| crystal | system | theory | remark | log10 of the rate constant of molecular desorption in s⁻¹ (250 °C) |
|---|---|---|---|---|
| methyl-terminated amorphous SiO2 with residual OH (2.8 Si-CH3 and 1.4 OH per nm²), a model of SiOCH | TiBr4 adsorbed on a full inhibitor layer of (dimethylamino)trimethylsilane (bound by SiMe3(NMe2) + H* → SiC3H9* + C2H7N; 0.7 per nm²), 1.45 nm² cell | transition-state theory on ωB97M-V//r²SCAN+rVV10 | not checked against measurements; one patch of a glass that a learned potential made; the slab may have a lower form; with estimated vibrations | 12.6 |